DFT results

Crystal  Case  Theory  Remark  ¹⁷O QCC (C_Q) [MHz]  EFG asymmetry parameter η
amorphous InGaZnO4 of low density (5.53 g/cm³)  O atom (bonded to 1 In, 1 Ga and 1 Zn; 3.77 Å from the defect) at interstitial H (charge -1; as a hydroxyl; nearest metals Zn at 2.4 Å, Ga at 2.4 Å, Ga at 2.5 Å, Ga at 2.6 Å and In at 2.7 Å)  r2SCAN  such values missed their lab check; a learned potential made the glass; metals trap two of the electrons, and in HSE06 such forms are almost never as stable as charge +1; includes a lasting rearrangement of the glass  4.99  0.68